Calculated properties

Calculations on a vacancy of O next to interstitial H in Si2N2O in Cmc21 (charge -2, spin 1/2, about C1 symmetry, nucleus: Si with 1 O at 1.65 Å and 3 N at 1.69 to 1.76 Å, 3.4 Å from the atom with the most spin) with DFT-HSE06 (remark: the isotropic part lacks core polarization) yield an isotropic ²⁹Si hyperfine coupling a of -40.1 MHz and an axial ²⁹Si hyperfine coupling b (A∥ = a + 2b) of -1.35 MHz.
With r2SCAN+rVV10, we obtain for the clean RuO2(110) surface with an adsorbed Mo_4 cluster (lowest form found, unreacted with the surface) (remark: this method missed its lab check; rests on an intact structure that is metastable against reacting with the surface; the slab's magnetism may be an artefact; the flat form isn't level) a binding energy per atom against isolated adatoms (positive if bound) of 0.83 eV, an energy to detach one atom as an isolated adatom of 0.57 eV, an energy per atom relative to the bulk metal of 0.87 eV and a binding energy per atom against free atoms (positive if bound) of 5.12 eV.
Calculations on an N atom (bonded to C and N, and to Ru of the surface) of intact adsorbed 1,2,4-triazole on Ru(0001) with one hcp-bound O atom per four top-layer Ru atoms (2×2 periodicity) (coverage 0.99 per nm²) with r2SCAN ΔSCF on r2SCAN+rVV10 geometries (remark: its lab check passed, but had no case like this) yield a core-level N 1s binding energy (from the Fermi level, calibrated to one measured line) of 400.08 eV.
Calculations on Pb-substituted m-phase Hf0.5Zr0.5O2 (P21/c) with a Pb cation fraction of 9.38% and a compensating O-vacancy fraction of 4.69% (stress-free, one quasi-random Zr15Hf14Pb3O61 cell) with r2SCAN+rVV10 yield a monoclinic angle of 97.3 degrees and a volume per cation site of 35.24 Å³.